Computed values

Crystal; Space group; System; Theory; Surface energy γ [J m⁻²]; measured
tetragonal Ga2SiS; I-42d; (101) face; r²SCAN; 0.83; -
hexagonal Co3Ni; P6_3/mmc; (20-21) face; r²SCAN; 2.57; -
zirconium carbosulfide MAX phase; P6_3/mmc; (10-10) face; r²SCAN; 1.83; -
ThNbC2; Pnma; (103) surface; r²SCAN+rVV10; 2.27; -
CdBeS2; Pna21; (110) surface; GGA-PBEsol; 0.51; -
Mn5Co; Cmmm; (010) surface; r²SCAN; 1.63; -
rhombohedral La6Rh3Pd; R3; (01-12) face; r²SCAN; 0.77; -
CsCl-type cadmium(II) oxide; -; (310) face; r²SCAN; 0.65; CdO (Fm-3m): mean surface energy 0.5 J/m² (rough surface enthalpy from heat of dissolution of powder, heat of solution calorimetry)